* Si32P4O74 supercell representing PSG with Si/P = 8, reaction P=O + H2 → P(H)-OH of one molecule with one P=O bond, at one 1.45 Å bond picked as typical, with the attacked P bonded to O at 1.45, O at 1.57, O at 1.57 and O at 1.58 Å, and the double bond's O to 1 P, with the molecule beside it, before it reacts: r²SCAN+rVV10 (remark: the glass is a bond-switching model) Bader charge on the attacked P atom 3.76 e, double-bond O Bader charge -1.47 e, Bader charge of the molecule's attacking hydrogen 0.00 e, Bader charge q(H) of the transferred atom 0.00 e